First-principles data

At the r2SCAN level, monoclinic GaCuSi2As4 (#7) shows a mean electron effective mass of 0.32 m_e.
At the r2SCAN level, sulvanite-type TaCu3S4 (#215) shows a mean electron effective mass of 1.27 m_e.
At the r2SCAN level, PbSb2O6-type CaSb2O6 (#162) shows a mean electron effective mass of 0.42 m_e.
At the r²SCAN+rVV10 level, KCuAl2Te4 (Ama2) shows a mean electron effective mass of 0.77 m_e.
According to r2SCAN, monoclinic AuCuCl4 (#15) has a mean electron effective mass of 1.20 m_e.
At the r2SCAN level, rhombohedral CrInTl2I6 (#148) shows a mean electron effective mass of 1.75 m_e.
According to r2SCAN, rhombohedral GaYS2 (#166) has a mean electron effective mass of 0.71 m_e.
At the r²SCAN+rVV10 level, trigonal CaSr2H6 (#164) shows a mean electron effective mass of 0.53 m_e.
At the r2SCAN level, monoclinic Fe2Ba2LiN3 (#15) shows a mean electron effective mass of 2.40 m_e.
According to r²SCAN+rVV10, trigonal SnMgAcH (#156) has a mean electron effective mass of 0.24 m_e.
According to r2SCAN, monoclinic Sb2OS2 (#11) has a mean electron effective mass of 0.32 m_e.
At the r²SCAN+rVV10 level, hexagonal SrLiSb (#194) shows a mean electron effective mass of 0.39 m_e.
At the r2SCAN level, orthorhombic Ca6SiN2Se (#44) shows a mean electron effective mass of 0.38 m_e.
At the r²SCAN+rVV10 level, AlSbSe3 (Cmc21) shows a mean electron effective mass of 0.96 m_e.
At the r2SCAN level, monoclinic SnPbI4 (#10) shows a mean electron effective mass of 0.37 m_e.
According to r²SCAN+rVV10, hexagonal GaS has a mean electron effective mass of 0.53 m_e.
At the r2SCAN level, hexagonal NbHSeS (#186) shows a mean electron effective mass of 0.70 m_e.
At the r2SCAN level, orthorhombic BaSiN2 (#64) shows a mean electron effective mass of 0.98 m_e.
According to r2SCAN, orthorhombic LaPbKSe3 (#63) has a mean electron effective mass of 0.26 m_e.
According to r2SCAN, BaSr4CaO6 (Pmmm) has a mean electron effective mass of 0.57 m_e.
According to r2SCAN, tetragonal TiSrN2 (#129) has a mean electron effective mass of 0.34 m_e.
According to r²SCAN+rVV10, tetragonal Ba2OTe (#129) has a mean electron effective mass of 0.39 m_e.
At the r2SCAN level, chalcopyrite-type FeCuSe2 shows a mean electron effective mass of 1.87 m_e.
According to r2SCAN, Sb2O3 (Pccn) has a mean electron effective mass of 0.58 m_e.
At the r2SCAN level, rhombohedral InMg2BiO6 (#146) shows a mean electron effective mass of 0.36 m_e.
At the r2SCAN level, Sb2S2BrCl (Pmc21) shows a mean electron effective mass of 0.57 m_e.
At the r²SCAN+rVV10 level, rhombohedral Sn2Cs2O3 (#166) shows a mean electron effective mass of 0.43 m_e.
According to r²SCAN+rVV10, NaBaSb (P63/mmc) has a mean electron effective mass of 0.34 m_e.
According to r2SCAN, trigonal InCd2LuS4 (#164) has a mean electron effective mass of 0.22 m_e.
According to r2SCAN, tetragonal HfRa2O4 (#139) has a mean electron effective mass of 0.56 m_e.
At the r2SCAN level, rhombohedral NbBiBa2O6 (#148) shows a mean electron effective mass of 0.62 m_e.
At the r²SCAN+rVV10 level, orthorhombic FeRbS2 (#71) shows a mean electron effective mass of 6.60 m_e.